DFT results

Q: What does DFT-r2SCAN give for Mo2N3 in Cm?
A: The ⟨V$_{Bader}$⟩(Mo) is 10.2 Å3 and the ⟨V$_{Bader}$⟩(N) is 11.2 Å3.

Q: What does DFT-r2SCAN give for CsAuSiH$_6$ in P1, no. 1?
A: The ⟨V$_{Bader}$⟩(Cs) is 38.6 Å3, the ⟨V$_{Bader}$⟩(Au) is 37.0 Å3, the ⟨V$_{Bader}$⟩(Si) is 6.3 Å3 and the ⟨V$_{Bader}$⟩(H) is 12.0 Å3.

Q: What does DFT-r2SCAN give for V$_2$SiO$_7$ in P6$_3$/m, no. 176?
A: The ⟨V$_{Bader}$⟩(V) is 7.7 Å3, the ⟨V$_{Bader}$⟩(Si) is 2.5 Å3 and the ⟨V$_{Bader}$⟩(O) is 15.9 Å3.

Q: What does DFT-r2SCAN give for TiRhAs in P$\bar{6}$2m, no. 189?
A: The ⟨V$_{Bader}$⟩(Ti) is 10.3 Å3, the ⟨V$_{Bader}$⟩(Rh) is 17.3 Å3 and the ⟨V$_{Bader}$⟩(As) is 17.5 Å3.

Q: What does DFT-r2SCAN give for KNdPdO$_3$ in C2/m, no. 12?
A: The ⟨V$_{Bader}$⟩(K) is 18.6 Å3, the ⟨V$_{Bader}$⟩(Nd) is 16.5 Å3, the ⟨V$_{Bader}$⟩(Pd) is 17.2 Å3 and the ⟨V$_{Bader}$⟩(O) is 13.8 Å3.

Q: What does DFT-r2SCAN give for Sc$_3$RhAl$_3$Ge$_2$ in P$\bar{6}$2m, no. 189?
A: The ⟨V$_{Bader}$⟩(Sc) is 11.5 Å3, the ⟨V$_{Bader}$⟩(Rh) is 33.5 Å3, the ⟨V$_{Bader}$⟩(Al) is 9.5 Å3 and the ⟨V$_{Bader}$⟩(Ge) is 29.6 Å3.

Q: What does DFT-r2SCAN give for V$_5$NiRh$_4$ in Pmmm, no. 47?
A: The ⟨V$_{Bader}$⟩(V) is 9.9 Å3, the ⟨V$_{Bader}$⟩(Ni) is 13.6 Å3 and the ⟨V$_{Bader}$⟩(Rh) is 17.1 Å3.

Task: estimate the r²SCAN+rVV10 result for LaY2As3 in P-3m1.
Answer: ⟨V$_{Bader}$⟩(La) 22.2 Å3, ⟨V$_{Bader}$⟩(Y) 15.8 Å3 and ⟨V$_{Bader}$⟩(As) 34.2 Å3

Q: What does DFT-r2SCAN give for RbV$_2$O$_6$H in C2/c, no. 15?
A: The ⟨V$_{Bader}$⟩(Rb) is 27.9 Å3, the ⟨V$_{Bader}$⟩(V) is 7.8 Å3, the ⟨V$_{Bader}$⟩(O) is 18.8 Å3 and the ⟨V$_{Bader}$⟩(H) is 1.2 Å3.

Task: estimate the DFT-r2SCAN result for Ba3Ir4Zn4 in I-43m.
Answer: ⟨V$_{Bader}$⟩(Ba) 26.2 Å3, ⟨V$_{Bader}$⟩(Ir) 24.1 Å3 and ⟨V$_{Bader}$⟩(Zn) 17.9 Å3

Task: estimate the r²SCAN+rVV10 result for NiTiTe2 in Cmce.
Answer: ⟨V$_{Bader}$⟩(Ni) 13.1 Å3, ⟨V$_{Bader}$⟩(Ti) 10.7 Å3 and ⟨V$_{Bader}$⟩(Te) 33.4 Å3

Q: What does r²SCAN+rVV10 give for Ba$_2$As$_2$S$_5$ in Pca2$_1$, no. 29?
A: The ⟨V$_{Bader}$⟩(Ba) is 26.5 Å3, the ⟨V$_{Bader}$⟩(As) is 18.1 Å3 and the ⟨V$_{Bader}$⟩(S) is 29.8 Å3.